Simulation summary

PET-MAD-S 1.6 (machine-learned potential) predicts that As$_4$Ga$_5$P [I-4m2, No. 119] has a formation energy from the elements of -0.5 eV per atom. GGA-PBE predicts that GeN$_8$Si$_4$Sn [Pm, No. 6] (-1.5% biaxial strain in the (001) plane) has an electron band mass of 0.48 m₀. rVV10 predicts that Se$_2$SnZn [P-6m2, No. 187] has a formation energy from the elements of -0.4 eV per atom. r2SCANh predicts that CuAlO2 [P63/mmc] (on the lattice of CuGaO2) has a calculated direct gap E$_g$,dir of 3.867 eV. WC gives orthorhombic HNaO (remark: doubtful) a hole eff. mass (directional harmonic avg.) of 1.397 m₀. GGA-PBEsol gives WMo2Si6 [C222] (-2% uniaxial strain along [100]) a wavenumber of the lowest-lying optical phonon at the Brillouin zone centre (negative if imaginary) of 170.4 cm^-1. GGA-PBEsol predicts that Ni$_6$Pd [Immm, No. 71] (-0.8% biaxial strain in the (010) plane) has a volume of 11 A^3/atom. revPBE gives CoO$_5$SrY$_2$ [Immm, No. 71] (spins ferromagnetic) a net spin moment of 0.2 μB/atom. PBE+D3(BJ) predicts that SSb$_2$Te$_2$ [C2/m, No. 12] (+0.75% shear strain between [010] and [100]) has a calculated E$_g$ of 0.0 eV. optB88-vdW gives Cl$_6$Cs$_2$InNa [Fm-3m, No. 225] (-1.6% biaxial strain in the (001) plane) (remark: doubtful) a hole eff. mass (directional harmonic avg.) of 1.539 m₀. PET-MAD-S 1.6 (machine-learned potential) predicts that As$_5$GaIn$_5$Sb [P3m1, No. 156] has a G$_{Hill}$ of 26.04 GPa, an E$_{VRH}$ of 67.32 GPa, a C$_{11}$ of 88.53 GPa, a C$_{12}$ of 38.98 GPa, a C$_{13}$ of 30.22 GPa and a C$_{33}$ of 112.4 GPa. AM05 gives AuCuSn$_2$ [P-3m1, No. 164] a DOS within ~0.2 eV of E$_F$ of 0.334 states/eV per atom and a Fermi-surface average of v$_F$ of 11.19 10⁵ m/s.